Relaxed structures from a DFT study of interstitial Al at the C core of the basal 30° Shockley partial in SiC (P63mc)

They can include metastable forms and reference structures, such as a clean host or a free molecule. Learned potentials proposed many of the starting structures, and made any amorphous part.

The defect in the dipole's cell (AlC448Si448, net moment 0.9 μB), relaxed in r2SCAN:
897
Lattice="19.1785 -20.1684 -0.681 18.2296 20.1684 0.7312 0 0 12.3107" pbc="T T T"
Si 20.823 -2.2 0.134
C 15.377 -0.332 0.081
C 17.266 -17.957 0.19
Si 20.832 -17.334 0.193
C 20.886 -15.443 0.249
C 20.9 -5.354 0.243
Si 19.11 -4.73 0.23
C 19.056 -2.835 0.16
C 24.434 -2.8 0.186
Si 15.498 -2.22 0.198
Si 26.21 -2.137 0.198
C 15.551 -15.434 0.286
Si 19.112 -14.811 0.26
C 19.142 -12.914 0.293
C 24.501 -12.924 0.317
Si 15.586 -12.289 0.325
Si 20.927 -12.291 0.293
C 15.592 -10.402 0.323
C 20.933 -10.398 0.303
Si 17.371 -9.774 0.303
Si 22.715 -9.763 0.324
C 17.362 -7.88 0.284
C 22.708 -7.861 0.318
Si 15.584 -7.264 0.3
Si 20.921 -7.245 0.284
C 15.562 -5.377 0.272
Si 13.784 -4.765 0.32
Si 24.476 -4.696 0.279
C 13.739 -2.87 0.286
C 13.806 -12.903 0.365
C 10.258 -10.387 0.426
C 26.288 -10.402 0.385
Si 12.037 -9.773 0.375
C 12.033 -7.885 0.356
Si 10.256 -7.274 0.411
Si 26.286 -7.211 0.392
C 10.254 -5.382 0.421
C 26.282 -5.299 0.359
Si 11.9 0.392 0.367
Si 28.07 -9.767 0.452
C 28.067 -7.855 0.477
Si 8.469 -4.786 0.508
Si 29.894 -4.698 0.543
C 10.276 -0.474 0.523
C 31.672 -5.35 0.596
C 8.464 -2.905 0.572
C 29.938 -2.801 0.603
Si 10.2 -2.33 0.592
Si 5 -2.217 0.646
C 3.221 -2.843 0.661
Si 31.751 -2.19 0.689
C 5.091 -0.325 0.733
Si 8.631 0.272 0.725
C 31.877 -0.297 0.836
Si 3.329 0.314 0.766
Si 35.416 0.323 0.836
Si 30.141 0.345 0.91
C 3.425 2.202 0.87
Si 7.032 2.8 0.941
C 8.821 2.138 1.002
C 30.2 2.243 1.025
Si 33.737 2.845 0.961
C 7.082 4.693 0.999
Si 5.296 5.34 0.966
Si 7.111 7.862 1.043
Si 28.48 2.972 1.142
Si 10.692 5.301 1.127
Si 32.017 5.373 1.07
C 10.691 7.214 1.127
C 28.49 4.829 1.163
Si 26.71 5.421 1.241
C 26.709 7.3 1.232
Si 12.473 7.857 1.208
Si 28.489 7.905 1.173
C 12.465 9.756 1.216
Si 24.926 10.4 1.227
C 24.928 12.283 1.221
Si 12.471 12.924 1.248
C 24.998 2.253 1.315
C 12.504 4.707 1.267
C 23.183 4.754 1.322
Si 16.08 5.352 1.328
Si 21.406 5.373 1.343
C 16.054 7.247 1.284
C 21.385 7.265 1.31
Si 17.829 7.878 1.305
Si 23.155 7.897 1.285
C 17.818 9.766 1.292
C 23.15 9.778 1.265
Si 14.248 10.392 1.262
Si 19.596 10.4 1.292
C 14.252 12.292 1.281
C 19.602 12.293 1.298
Si 17.825 12.916 1.307
Si 23.156 12.91 1.267
C 17.85 14.805 1.338
C 23.174 14.794 1.297
Si 16.078 15.439 1.337
Si 21.407 15.433 1.334
Si 25.076 0.353 1.437
C 14.351 2.195 1.429
C 19.708 2.216 1.427
Si 12.539 2.831 1.378
Si 17.921 2.838 1.426
Si 23.225 2.866 1.371
C 17.867 4.727 1.358
C 16.129 17.334 1.398
Si 17.917 17.966 1.415
C 23.345 -0.297 1.526
Si 19.811 0.321 1.532
C 17.997 19.859 1.493
C 18.06 -0.322 1.571
Si 14.525 0.302 1.642
C 19.928 -17.959 1.717
Si 18.164 -17.328 1.737
C 16.4 -2.849 1.733
C 21.734 -2.823 1.695
Si 18.159 -2.211 1.687
Si 23.505 -2.181 1.69
C 18.213 -15.439 1.793
Si 16.446 -14.806 1.824
Si 21.789 -14.813 1.799
C 21.818 -12.914 1.831
Si 18.253 -12.292 1.836
C 18.261 -10.403 1.84
Si 20.041 -9.769 1.839
C 14.701 -7.889 1.848
C 20.033 -7.872 1.825
Si 18.252 -7.256 1.817
C 18.229 -5.367 1.78
C 23.584 -5.334 1.82
Si 16.448 -4.744 1.794
Si 21.786 -4.718 1.776
C 27.207 -2.72 1.817
Si 12.868 -2.25 1.846
C 12.795 -0.365 1.801
C 16.472 -12.912 1.856
Si 12.925 -12.277 1.914
Si 23.606 -12.293 1.853
C 12.929 -10.397 1.905
C 23.61 -10.395 1.87
Si 14.707 -9.778 1.868
Si 25.394 -9.759 1.915
C 25.389 -7.847 1.92
Si 12.923 -7.283 1.887
Si 23.6 -7.231 1.861
C 12.912 -5.401 1.874
Si 27.192 -4.654 1.904
Si 9.365 -9.774 1.971
C 9.363 -7.893 1.955
Si 7.586 -7.279 2.022
Si 28.965 -7.223 2.034
C 7.592 -5.404 2.048
Si 11.138 -4.802 1.972
C 11.129 -2.917 2.03
C 28.975 -5.317 2.051
Si 5.828 -4.752 2.107
Si 7.623 -2.245 2.149
Si 29.051 -2.158 2.144
Si 32.579 -4.721 2.159
C 5.856 -2.86 2.171
C 32.629 -2.825 2.226
Si 2.344 -2.206 2.212
C 7.741 -0.357 2.249
Si 34.427 -2.2 2.264
C 2.42 -0.313 2.284
Si 0.664 0.321 2.31
Si 5.983 0.298 2.297
Si 27.635 0.551 2.348
C 34.515 -0.306 2.363
Si 32.759 0.331 2.401
C 6.108 2.183 2.447
Si 4.333 2.828 2.43
C 29.273 -0.292 2.455
C 32.842 2.22 2.495
C 4.388 4.718 2.488
Si 9.775 2.737 2.623
Si 31.091 2.861 2.566
C 9.791 4.651 2.632
C 31.124 4.751 2.615
Si 7.998 5.313 2.563
C 8.008 7.224 2.587
C 27.619 2.37 2.705
Si 29.37 5.418 2.694
C 29.377 7.296 2.703
Si 9.792 7.851 2.656
C 9.787 9.757 2.681
Si 11.569 10.395 2.746
Si 25.852 2.918 2.825
C 25.827 4.792 2.798
Si 13.403 5.344 2.807
Si 24.055 5.397 2.845
C 13.379 7.24 2.764
C 24.044 7.283 2.821
Si 15.157 7.871 2.812
Si 20.494 7.885 2.846
Si 25.818 7.904 2.777
C 15.145 9.762 2.807
C 20.486 9.771 2.829
C 25.816 9.78 2.758
Si 16.926 10.396 2.829
Si 22.261 10.403 2.808
C 11.569 12.302 2.772
C 16.931 12.292 2.841
C 22.266 12.291 2.809
Si 15.151 12.917 2.83
Si 20.493 12.916 2.837
C 11.609 2.131 2.889
C 22.359 2.23 2.929
C 15.197 4.719 2.871
C 20.529 4.737 2.893
Si 18.749 5.363 2.89
C 18.722 7.256 2.85
C 15.176 14.808 2.861
C 20.514 14.802 2.867
Si 18.745 15.437 2.885
C 18.792 17.33 2.942
C 26.055 -0.246 2.991
Si 22.451 0.336 3.045
C 17.049 2.207 2.977
Si 15.253 2.833 2.956
Si 20.581 2.849 2.952
C 20.705 -0.311 3.091
Si 17.184 0.313 3.102
C 19.058 -2.836 3.239
Si 20.822 -2.199 3.214
C 15.455 -0.338 3.157
C 17.265 -17.956 3.267
Si 20.826 -17.331 3.27
C 20.884 -15.44 3.327
Si 19.11 -14.81 3.338
C 15.577 -5.385 3.349
C 20.9 -5.355 3.322
Si 19.112 -4.731 3.308
C 13.778 -2.885 3.348
C 24.45 -2.787 3.263
Si 15.521 -2.226 3.271
Si 26.238 -2.117 3.282
Si 11.809 0.25 3.322
C 15.551 -15.434 3.363
C 13.807 -12.904 3.442
C 19.141 -12.914 3.371
C 24.5 -12.923 3.394
Si 15.587 -12.292 3.402
Si 20.926 -12.29 3.371
C 15.595 -10.407 3.4
C 20.933 -10.398 3.381
Si 17.373 -9.777 3.38
Si 22.715 -9.764 3.403
C 12.034 -7.901 3.434
C 17.368 -7.884 3.362
C 22.707 -7.863 3.396
Si 15.591 -7.271 3.377
Si 20.922 -7.246 3.363
C 26.283 -5.299 3.435
Si 13.802 -4.774 3.391
Si 24.481 -4.689 3.356
C 10.256 -10.391 3.503
C 26.288 -10.402 3.463
Si 12.038 -9.782 3.452
Si 28.071 -9.767 3.529
Si 10.251 -7.304 3.488
Si 26.286 -7.211 3.469
C 10.245 -5.439 3.498
C 28.067 -7.854 3.554
Si 8.475 -4.797 3.585
Si 29.893 -4.699 3.626
C 8.476 -2.92 3.648
Si 10.235 -2.327 3.617
C 31.671 -5.35 3.674
C 3.207 -2.846 3.738
C 29.934 -2.803 3.693
Si 4.979 -2.218 3.724
Si 31.746 -2.186 3.774
C 5.051 -0.325 3.801
Si 3.306 0.316 3.837
C 31.858 -0.293 3.932
Si 8.579 0.264 3.854
Si 35.417 0.323 3.912
C 3.416 2.205 3.947
Si 30.101 0.353 4.005
Si 7.025 2.804 4.022
Si 33.737 2.846 4.038
Si 5.295 5.343 4.044
C 8.808 2.138 4.086
C 30.203 2.241 4.109
C 7.079 4.696 4.077
Si 32.018 5.373 4.147
Si 7.111 7.862 4.121
C 10.219 -0.51 4.156
Si 28.474 2.928 4.229
C 28.485 4.804 4.245
Si 10.698 5.299 4.2
C 10.693 7.214 4.204
Si 28.487 7.904 4.25
C 12.507 4.691 4.329
Si 26.712 5.414 4.319
C 26.709 7.294 4.31
Si 12.473 7.859 4.285
C 12.465 9.757 4.294
C 23.149 9.776 4.342
Si 14.249 10.392 4.339
Si 24.925 10.397 4.304
C 24.926 12.28 4.298
Si 12.471 12.924 4.325
Si 23.154 12.907 4.344
C 24.998 2.262 4.39
Si 12.542 2.798 4.419
Si 23.225 2.866 4.447
C 17.869 4.728 4.438
C 23.182 4.754 4.399
Si 16.082 5.354 4.408
Si 21.405 5.373 4.42
C 16.055 7.248 4.363
C 21.384 7.265 4.387
Si 17.83 7.878 4.383
Si 23.154 7.896 4.362
C 17.818 9.766 4.37
Si 19.596 10.4 4.369
C 14.252 12.292 4.359
C 19.602 12.292 4.375
Si 17.825 12.916 4.385
C 17.85 14.805 4.415
C 23.168 14.79 4.373
Si 16.078 15.439 4.415
Si 21.402 15.431 4.411
Si 25.114 0.37 4.498
C 14.365 2.191 4.492
C 19.712 2.217 4.507
Si 17.926 2.84 4.506
C 16.128 17.333 4.475
Si 17.915 17.965 4.491
C 23.364 -0.288 4.588
Si 19.816 0.322 4.618
C 17.995 19.859 4.568
C 18.072 -0.321 4.661
Si 14.559 0.297 4.665
C 19.924 -17.958 4.796
Si 18.161 -17.328 4.816
C 16.409 -2.851 4.815
C 21.737 -2.82 4.772
Si 18.165 -2.21 4.768
Si 23.509 -2.173 4.763
C 12.869 -0.379 4.754
C 18.212 -15.438 4.872
Si 16.445 -14.807 4.903
Si 21.786 -14.81 4.877
C 16.471 -12.913 4.935
C 21.817 -12.912 4.909
Si 18.253 -12.292 4.915
Si 23.606 -12.294 4.931
C 18.261 -10.403 4.919
C 23.611 -10.396 4.948
Si 14.711 -9.784 4.945
Si 20.041 -9.77 4.917
C 14.71 -7.9 4.925
C 20.034 -7.873 4.903
Si 18.254 -7.257 4.895
Si 23.6 -7.23 4.938
C 12.935 -5.432 4.944
C 18.233 -5.368 4.86
C 23.585 -5.335 4.895
Si 16.454 -4.745 4.872
Si 21.788 -4.717 4.853
C 27.198 -2.731 4.898
Si 12.892 -2.273 4.882
Si 12.926 -12.279 4.992
C 12.93 -10.401 4.984
Si 25.394 -9.759 4.992
C 9.359 -7.906 5.037
C 25.389 -7.847 4.998
Si 12.935 -7.3 4.96
Si 11.16 -4.856 5.013
Si 27.189 -4.657 4.982
C 11.182 -3.025 5.013
Si 9.362 -9.782 5.052
Si 7.584 -7.284 5.099
Si 28.965 -7.224 5.112
C 7.587 -5.408 5.123
C 28.973 -5.321 5.13
Si 5.822 -4.757 5.181
Si 32.581 -4.722 5.236
C 5.836 -2.87 5.241
Si 7.594 -2.249 5.2
Si 29.022 -2.147 5.223
C 32.634 -2.828 5.302
Si 2.336 -2.207 5.29
Si 34.43 -2.2 5.341
C 7.605 -0.361 5.302
C 2.41 -0.313 5.364
C 34.524 -0.306 5.439
Si 0.657 0.321 5.389
Si 5.913 0.304 5.368
C 29.16 -0.262 5.516
Si 32.772 0.332 5.47
C 6.092 2.187 5.523
Si 4.325 2.834 5.508
C 32.846 2.221 5.573
Si 31.095 2.864 5.64
C 4.384 4.722 5.566
Si 8.001 5.312 5.638
Si 9.796 2.741 5.683
C 9.797 4.653 5.706
C 31.125 4.753 5.692
C 8.009 7.223 5.665
Si 9.793 7.851 5.732
C 27.59 2.373 5.779
Si 29.372 5.42 5.764
C 13.377 7.235 5.839
C 29.377 7.297 5.778
C 9.787 9.757 5.758
C 25.813 9.775 5.835
Si 11.569 10.395 5.824
C 11.569 12.301 5.85
C 10.248 -0.523 5.908
C 11.643 2.152 5.944
Si 25.838 2.929 5.9
C 15.194 4.716 5.947
C 25.821 4.798 5.878
Si 13.399 5.336 5.876
Si 24.051 5.4 5.923
C 18.722 7.256 5.929
C 24.041 7.284 5.899
Si 15.156 7.869 5.89
Si 20.494 7.885 5.925
Si 25.816 7.901 5.854
C 15.144 9.761 5.885
C 20.485 9.77 5.907
Si 16.925 10.396 5.906
Si 22.261 10.401 5.886
C 16.931 12.291 5.919
C 22.265 12.29 5.887
Si 15.152 12.916 5.908
Si 20.492 12.914 5.915
C 15.177 14.807 5.939
C 20.512 14.8 5.945
C 25.948 -0.284 6.047
C 22.362 2.23 6.009
Si 15.248 2.829 6.025
Si 20.582 2.849 6.032
C 20.53 4.737 5.973
Si 18.749 5.362 5.969
Si 18.743 15.437 5.963
C 18.786 17.33 6.02
Si 22.463 0.336 6.118
Si 27.59 0.555 6.142
C 17.045 2.207 6.055
C 15.434 -0.334 6.232
C 20.714 -0.311 6.173
Si 11.882 0.264 6.173
Si 17.172 0.313 6.183
C 17.265 -17.956 6.347
Si 20.824 -17.33 6.349
C 19.061 -2.835 6.321
C 24.433 -2.8 6.342
Si 15.518 -2.223 6.343
Si 20.826 -2.199 6.293
C 15.55 -15.434 6.442
C 20.883 -15.44 6.405
Si 19.11 -14.81 6.416
C 19.141 -12.913 6.449
Si 20.926 -12.29 6.449
C 17.368 -7.883 6.44
Si 20.922 -7.246 6.441
C 15.576 -5.384 6.426
C 20.901 -5.354 6.4
Si 19.113 -4.731 6.388
Si 24.475 -4.696 6.435
C 13.774 -2.881 6.419
Si 26.21 -2.137 6.353
C 13.806 -12.904 6.522
C 24.502 -12.927 6.472
Si 15.587 -12.292 6.482
C 15.595 -10.407 6.481
C 20.933 -10.398 6.46
C 26.288 -10.402 6.54
Si 12.038 -9.783 6.531
Si 17.373 -9.777 6.459
Si 22.715 -9.763 6.48
C 12.035 -7.902 6.51
C 22.708 -7.861 6.474
Si 15.591 -7.27 6.453
Si 26.285 -7.211 6.548
C 26.281 -5.299 6.515
Si 13.801 -4.773 6.459
Si 10.257 -2.334 6.46
C 10.256 -10.393 6.583
Si 28.071 -9.767 6.607
C 28.067 -7.855 6.632
Si 10.25 -7.307 6.564
C 10.245 -5.442 6.56
Si 8.477 -4.793 6.647
Si 29.894 -4.698 6.699
C 8.488 -2.909 6.689
C 31.672 -5.35 6.752
C 3.201 -2.848 6.814
C 29.938 -2.801 6.759
Si 4.97 -2.219 6.795
Si 31.752 -2.191 6.844
Si 8.648 0.238 6.76
C 5.027 -0.327 6.884
Si 3.293 0.317 6.921
C 31.878 -0.297 6.991
Si 35.415 0.323 6.993
C 3.413 2.206 7.026
Si 30.142 0.345 7.065
C 8.844 2.109 7.142
Si 7.039 2.785 7.09
Si 33.736 2.845 7.117
Si 5.299 5.337 7.12
C 30.201 2.243 7.181
C 7.089 4.684 7.152
Si 32.017 5.373 7.226
Si 7.111 7.861 7.198
Si 28.48 2.972 7.298
C 28.49 4.828 7.319
Si 10.697 5.303 7.276
C 10.692 7.215 7.281
Si 28.488 7.901 7.329
C 12.504 4.698 7.406
Si 26.71 5.42 7.397
C 16.053 7.246 7.441
C 26.708 7.297 7.388
Si 12.473 7.856 7.362
Si 23.154 7.896 7.44
C 12.465 9.755 7.372
C 17.818 9.766 7.448
C 23.148 9.776 7.421
Si 14.248 10.392 7.417
Si 19.596 10.399 7.448
Si 24.924 10.396 7.382
C 14.252 12.292 7.437
C 24.925 12.277 7.376
Si 12.471 12.924 7.403
Si 23.153 12.905 7.422
C 24.999 2.253 7.472
Si 12.54 2.813 7.48
Si 23.225 2.866 7.528
C 17.866 4.726 7.516
C 23.183 4.754 7.479
Si 16.078 5.35 7.485
Si 21.406 5.373 7.499
C 21.384 7.265 7.466
Si 17.828 7.877 7.461
C 19.602 12.292 7.454
Si 17.825 12.916 7.463
C 17.849 14.804 7.494
C 23.166 14.787 7.451
Si 16.077 15.439 7.493
Si 21.4 15.429 7.488
Si 25.076 0.353 7.594
C 14.351 2.194 7.568
C 19.707 2.216 7.585
Si 17.92 2.838 7.584
C 16.127 17.334 7.555
Si 17.915 17.965 7.572
C 18.057 -0.321 7.742
C 23.346 -0.297 7.685
Si 14.503 0.303 7.725
Si 19.809 0.321 7.697
C 17.994 19.859 7.651
Si 18.159 -2.21 7.847
Si 23.505 -2.181 7.847
C 12.759 -0.364 7.767
C 19.926 -17.959 7.875
Si 18.163 -17.328 7.894
C 18.213 -15.438 7.949
C 18.229 -5.366 7.938
Si 16.448 -4.742 7.949
Si 21.786 -4.718 7.933
C 16.4 -2.846 7.893
C 21.734 -2.823 7.854
Si 12.863 -2.251 7.927
Si 16.445 -14.806 7.981
Si 21.789 -14.813 7.953
C 16.471 -12.912 8.013
C 21.819 -12.914 7.986
Si 18.253 -12.292 7.993
Si 23.607 -12.295 8.008
C 18.261 -10.402 7.998
C 23.611 -10.397 8.026
Si 14.707 -9.779 8.023
Si 20.041 -9.769 7.995
C 14.703 -7.89 8.002
C 20.033 -7.872 7.981
Si 12.926 -7.286 8.035
Si 18.251 -7.256 7.973
Si 23.6 -7.231 8.017
C 12.918 -5.407 8.015
C 23.584 -5.334 7.976
C 11.137 -2.943 7.997
C 27.207 -2.721 7.972
Si 12.925 -12.277 8.072
C 12.929 -10.397 8.064
Si 9.364 -9.775 8.132
Si 25.394 -9.76 8.07
C 9.362 -7.895 8.119
C 25.389 -7.847 8.076
Si 11.144 -4.819 8.056
Si 27.192 -4.654 8.06
Si 7.584 -7.282 8.174
Si 28.965 -7.223 8.189
C 7.588 -5.407 8.192
C 28.975 -5.317 8.206
Si 7.603 -2.248 8.241
Si 5.823 -4.755 8.253
Si 32.579 -4.721 8.315
C 5.843 -2.866 8.305
Si 29.052 -2.158 8.299
C 7.689 -0.362 8.306
C 32.629 -2.825 8.383
Si 2.341 -2.207 8.37
Si 34.428 -2.2 8.421
Si 5.955 0.297 8.408
C 2.414 -0.314 8.45
C 34.516 -0.306 8.521
Si 0.66 0.321 8.472
Si 27.636 0.551 8.503
C 29.273 -0.293 8.61
Si 32.759 0.331 8.557
C 6.107 2.18 8.594
Si 4.333 2.828 8.582
C 4.389 4.718 8.642
C 32.842 2.22 8.651
Si 31.091 2.861 8.722
Si 8 5.312 8.714
C 8.008 7.223 8.742
Si 9.782 2.745 8.752
C 9.792 4.655 8.78
C 31.124 4.751 8.771
Si 9.792 7.851 8.81
C 9.787 9.756 8.836
C 27.619 2.37 8.861
Si 29.37 5.418 8.851
C 13.375 7.232 8.918
C 29.377 7.296 8.86
Si 25.818 7.903 8.933
C 25.815 9.779 8.914
Si 11.569 10.394 8.901
C 11.569 12.301 8.927
C 11.625 2.179 9.014
Si 25.852 2.919 8.981
C 15.189 4.712 9.026
C 25.827 4.792 8.954
Si 13.395 5.333 8.957
Si 18.747 5.362 9.047
Si 24.055 5.397 9.001
C 18.722 7.256 9.007
C 24.044 7.283 8.977
Si 15.154 7.867 8.968
Si 20.494 7.885 9.002
C 15.144 9.759 8.962
C 20.485 9.771 8.985
Si 16.925 10.395 8.984
Si 22.261 10.402 8.965
C 16.93 12.291 8.997
C 22.266 12.29 8.966
Si 15.151 12.916 8.985
Si 20.492 12.915 8.994
C 15.176 14.808 9.017
C 20.513 14.801 9.025
Si 18.745 15.437 9.042
C 26.056 -0.246 9.147
C 17.033 2.205 9.133
C 22.357 2.23 9.086
Si 15.237 2.825 9.105
Si 20.578 2.849 9.109
C 20.528 4.737 9.05
C 18.79 17.33 9.1
Si 11.8 0.329 9.164
Si 22.449 0.336 9.204
C 15.373 -0.332 9.307
C 20.702 -0.312 9.252
Si 17.14 0.312 9.258
C 17.266 -17.956 9.424
Si 20.831 -17.333 9.426
C 19.054 -2.835 9.399
C 24.451 -2.787 9.419
Si 10.17 -2.385 9.436
Si 15.501 -2.22 9.416
Si 20.82 -2.199 9.372
Si 26.238 -2.117 9.437
C 10.191 -0.512 9.389
C 15.551 -15.434 9.519
C 20.886 -15.442 9.482
Si 19.112 -14.811 9.493
C 19.142 -12.914 9.527
C 24.502 -12.926 9.55
Si 20.927 -12.291 9.527
C 20.933 -10.398 9.537
Si 17.371 -9.774 9.536
C 17.363 -7.879 9.518
Si 15.585 -7.264 9.531
Si 20.921 -7.245 9.519
C 15.563 -5.375 9.503
C 20.899 -5.354 9.478
Si 13.786 -4.763 9.534
Si 19.109 -4.73 9.466
Si 24.482 -4.69 9.512
C 13.742 -2.863 9.483
C 13.807 -12.903 9.6
Si 15.586 -12.289 9.56
C 15.593 -10.402 9.559
C 26.288 -10.402 9.618
Si 12.037 -9.773 9.609
Si 22.715 -9.764 9.558
C 12.033 -7.886 9.588
C 22.707 -7.862 9.552
Si 10.255 -7.278 9.642
Si 26.286 -7.211 9.624
C 10.251 -5.388 9.638
C 26.284 -5.299 9.591
C 10.257 -10.386 9.662
Si 28.071 -9.767 9.684
C 28.067 -7.855 9.709
Si 8.46 -4.797 9.723
C 31.671 -5.35 9.83
Si 29.893 -4.699 9.781
C 8.45 -2.922 9.755
C 29.934 -2.803 9.849
C 3.218 -2.844 9.893
Si 4.995 -2.218 9.873
Si 31.746 -2.186 9.929
Si 8.584 0.269 9.856
C 5.08 -0.327 9.954
Si 3.323 0.314 9.995
C 31.857 -0.293 10.088
Si 35.418 0.323 10.07
C 3.424 2.202 10.102
Si 30.101 0.353 10.161
C 8.831 2.125 10.218
Si 7.035 2.796 10.169
Si 33.737 2.846 10.194
C 7.085 4.69 10.23
Si 5.298 5.339 10.198
C 30.203 2.241 10.265
Si 32.018 5.373 10.303
Si 7.111 7.861 10.275
Si 28.474 2.928 10.385
C 28.485 4.804 10.401
Si 10.694 5.298 10.355
C 10.691 7.212 10.359
Si 12.472 7.855 10.44
Si 28.488 7.907 10.407
C 12.464 9.755 10.449
C 24.998 2.263 10.545
C 12.499 4.688 10.49
Si 26.713 5.415 10.475
C 16.052 7.245 10.518
C 21.385 7.266 10.543
C 26.71 7.297 10.465
Si 17.828 7.877 10.538
Si 23.154 7.897 10.517
C 17.817 9.765 10.526
C 23.15 9.778 10.498
Si 14.248 10.391 10.495
Si 19.596 10.399 10.525
Si 24.926 10.4 10.46
C 14.252 12.291 10.514
C 19.602 12.292 10.532
C 24.928 12.284 10.455
Si 12.471 12.924 10.481
Si 17.825 12.916 10.541
Si 23.156 12.909 10.5
C 23.173 14.793 10.529
Si 12.531 2.798 10.583
Si 23.225 2.867 10.602
C 17.865 4.725 10.593
C 23.183 4.755 10.555
Si 16.077 5.349 10.562
Si 21.406 5.374 10.576
C 17.85 14.804 10.572
Si 16.078 15.439 10.571
Si 21.406 15.432 10.566
C 16.129 17.333 10.632
Si 17.917 17.965 10.649
C 23.365 -0.288 10.743
Si 25.115 0.37 10.654
C 14.34 2.188 10.654
C 19.703 2.215 10.662
Si 17.915 2.837 10.661
C 17.997 19.859 10.729
C 18.041 -0.322 10.813
Si 14.47 0.303 10.833
Si 19.799 0.32 10.771
C 21.738 -2.82 10.927
Si 18.149 -2.21 10.923
Si 23.51 -2.174 10.919
C 19.93 -17.96 10.952
Si 18.165 -17.329 10.971
C 18.214 -15.439 11.027
Si 21.79 -14.814 11.031
C 18.224 -5.364 11.015
C 23.585 -5.335 11.05
Si 16.44 -4.74 11.028
Si 21.788 -4.717 11.008
C 16.383 -2.843 10.97
Si 12.912 -2.286 11.041
C 12.706 -0.348 10.95
Si 16.446 -14.807 11.058
C 16.472 -12.912 11.09
C 21.819 -12.915 11.064
Si 12.925 -12.275 11.148
Si 18.253 -12.292 11.07
Si 23.607 -12.294 11.086
C 12.928 -10.393 11.14
C 18.26 -10.402 11.074
C 23.611 -10.396 11.103
Si 14.704 -9.772 11.101
Si 20.04 -9.769 11.073
Si 25.394 -9.759 11.147
C 14.695 -7.879 11.08
C 20.031 -7.872 11.059
Si 12.916 -7.268 11.116
Si 18.249 -7.254 11.051
Si 23.6 -7.23 11.093
C 12.898 -5.372 11.1
Si 27.189 -4.657 11.138
C 11.086 -2.848 11.149
C 27.198 -2.731 11.053
Al 10.799 -0.849 11.089
Si 9.367 -9.768 11.208
C 9.367 -7.881 11.194
C 25.389 -7.847 11.153
Si 11.12 -4.769 11.168
Si 7.586 -7.276 11.255
Si 28.965 -7.225 11.267
C 7.594 -5.398 11.28
C 28.973 -5.321 11.285
Si 5.829 -4.75 11.336
Si 32.581 -4.722 11.391
C 5.865 -2.861 11.394
Si 2.349 -2.207 11.447
Si 7.632 -2.24 11.351
Si 29.022 -2.147 11.378
C 7.728 -0.353 11.438
C 32.634 -2.828 11.458
Si 34.43 -2.2 11.497
C 2.431 -0.314 11.524
Si 0.669 0.32 11.547
Si 5.982 0.297 11.509
C 34.523 -0.306 11.595
Si 32.771 0.332 11.626
C 29.16 -0.262 11.671
C 6.112 2.182 11.675
C 32.846 2.221 11.728
Si 4.337 2.827 11.661
C 4.389 4.717 11.72
Si 31.095 2.864 11.796
C 31.125 4.753 11.847
Si 7.998 5.313 11.794
C 8.008 7.224 11.82
C 27.59 2.374 11.934
Si 9.781 2.744 11.851
C 9.792 4.653 11.863
Si 29.372 5.421 11.919
C 29.378 7.299 11.934
Si 9.792 7.851 11.888
C 9.787 9.756 11.913
C 25.822 4.8 12.033
Si 13.395 5.334 12.036
C 13.375 7.233 11.995
Si 15.155 7.868 12.045
Si 25.819 7.906 12.01
C 15.144 9.76 12.04
C 25.818 9.783 11.991
Si 11.569 10.394 11.979
Si 22.261 10.403 12.042
C 11.569 12.301 12.005
C 22.267 12.292 12.043
C 11.635 2.185 12.141
Si 25.838 2.93 12.055
C 15.189 4.713 12.104
C 20.529 4.736 12.126
Si 18.748 5.362 12.123
Si 24.052 5.402 12.078
C 18.722 7.256 12.083
C 24.043 7.286 12.054
Si 20.495 7.885 12.079
C 20.486 9.771 12.062
Si 16.925 10.395 12.062
C 16.93 12.291 12.074
Si 15.151 12.916 12.063
Si 20.493 12.916 12.071
C 15.177 14.807 12.094
C 20.516 14.803 12.102
Si 18.747 15.438 12.119
C 25.948 -0.284 12.202
C 17.033 2.205 12.211
C 22.361 2.23 12.162
Si 15.237 2.826 12.189
Si 20.581 2.848 12.184
C 18.795 17.331 12.177
C 20.71 -0.312 12.32
Si 17.142 0.311 12.335
Si 22.461 0.336 12.269
Si 27.59 0.555 12.297
